DFT results

When the neutral point defect v_Ta (site 2 of 3) in rhombohedral VTa3NbC5 (#160) (supercell of 40 atoms) is calculated with r2SCAN, the average DOS within approximately ±0.4 eV of the Fermi level is 0.316 states/eV per atom. We ran r2SCAN on MgPtIn (F-43m) and found that its average DOS within approximately ±0.4 eV of the Fermi level is 0.413 states/eV per atom. When Ag substituting for Hg in ThHg3 (P63/mmc) (1 in 18) is calculated with r2SCAN, the average DOS within approximately ±0.4 eV of the Fermi level is 0.594 states/eV per atom. We ran PBEsol on the neutral point defect V_Cu in orthorhombic Ni3Cu (#44) (supercell of 36 atoms) and found that its average DOS within approximately ±0.4 eV of the Fermi level is 1.421 states/eV per atom, its spin polarisation of the electronic states near the Fermi level is -54.16 %, its total spin magnetic moment of the cell is 14.08 μB and its largest local magnetic moment (spin contribution) is 0.598 μB. We ran r²SCAN+SOC on cubic TiPtCu4 (#216) and found that its average DOS within approximately ±0.4 eV of the Fermi level is 0.470 states/eV per atom. We ran r²SCAN+SOC on orthorhombic LaPdZn (#62) and found that its average DOS within approximately ±0.4 eV of the Fermi level is 0.631 states/eV per atom. We ran HISS on a neutral N interstitial in Y2AgGe2 (P4/mbm) (30-atom cell) and found that its average DOS within approximately ±0.4 eV of the Fermi level is 0.281 states/eV per atom. When Si substituting for V (12-fold site) in V5Se4 (I4/m) (6.67% Si) is calculated with r2SCAN, the average DOS within approximately ±0.4 eV of the Fermi level is 0.550 states/eV per atom. We ran PBEsol on the point defect Pb_In (site 2 of 2) in tetragonal Mg5In4Ga (#123) (1/16 substitution) (remark: doubtful) and found that its average DOS within approximately ±0.4 eV of the Fermi level is 0.372 states/eV per atom. We ran r2SCAN on Ba2CaYTe4 (P2/m) and found that its average DOS within approximately ±0.4 eV of the Fermi level is 0.313 states/eV per atom. We ran BEEF-vdW on La6As2SbBi2P (C2/m) and found that its average DOS within approximately ±0.4 eV of the Fermi level is 0.222 states/eV per atom. We ran rVV10 on Nb substituting for Sb (site 2 of 4) in Sb8Te3 (R-3m) (4.17% Nb) and found that its average DOS within approximately ±0.4 eV of the Fermi level is 0.368 states/eV per atom. We ran SCAN+rVV10 on Sr substituting for Rb in Rb2AcOsO6 (Fm-3m) (1 in 8) and found that its average DOS within approximately ±0.4 eV of the Fermi level is 0.536 states/eV per atom. We ran LDA on orthorhombic Mn3FeCo4 (#25) and found that its average DOS within approximately ±0.4 eV of the Fermi level is 1.382 states/eV per atom, its spin polarisation of the electronic states near the Fermi level is 11.23 % and its largest local magnetic moment (spin contribution) is 1.257 μB. We ran PBEsol on the point defect Al_Ge in rhombohedral Sc8Ge3BiTe4 (#166) (1/6 substitution) and found that its average DOS within approximately ±0.4 eV of the Fermi level is 0.336 states/eV per atom. When the point defect Y_Ca (site 2 of 3) in tetragonal SrCa6Mg2 (#123) (1/24 substitution) is calculated with optPBE-vdW, the average DOS within approximately ±0.4 eV of the Fermi level is 1.196 states/eV per atom.